Calculated properties

[GAM] HfZr2Se2Te4 (#8), two-dimensional crystal, 2-layer slab: WF = 4.7 eV
[r²SCAN] Sc3S2 (#166), (11-20) facet, film 5.3 angstroms in thickness: WF = 3.0 eV
[SG4] LaRu2SiAs (#107), (100) facet, film 12.6 angstroms in thickness: WF = 3.9 eV
[r²SCAN] Ti3Te (Pm-3m), (111) surface, 7.1 Å film: WF = 3.8 eV
[HISS] WRu3Al2, (110)-oriented film, roughly 8 Å in thickness, a {110} face of the cubic parent, outermost aluminum substituted with nickel: WF = 5.0 eV
[rVV10] Zr3VTe8 (#166), two-dimensional crystal, 1L: WF = 5.1 eV
[GGA-PBEsol] V3W2Mo3 (#71), (100) facet, film 4.6 angstroms in thickness: WF = 4.2 eV
[r²SCAN] CaLaNiCu (Amm2), (110) surface, 8.5 Å film: WF = 3.0 eV